compound, symmetry, system, method, mean distance to the nearest neighbour [Å], distance between the film's outermost nuclei [Å], shortest distance between two atoms [Å]
GeSi4C, P3m1, "(11-20) facet, film thickness 3.6 Å", PBEsol, 2.065, 2.768, 1.788